First-principles data

Within LAK on r²SCAN geometries, an O atom (bonded to 1 In, 1 Ga and 1 Zn; 3.46 Å from the defect) at interstitial H (charge -1; as a hydroxyl; nearest metals Zn at 2.4 Å, Ga at 2.6 Å, In at 2.6 Å, In at 2.9 Å and Zn at 3.2 Å) in InGaZnO4 in the amorphous phase (remark: such values missed their lab check; a learned potential made the glass; it may ionize in a larger cell; metals trap two of the electrons, and in HSE06 such forms are almost never as stable as charge +1; includes a lasting rearrangement of the glass) is found to have a ¹⁷O NMR quadrupolar coupling parameter C_Q of 5.25 MHz.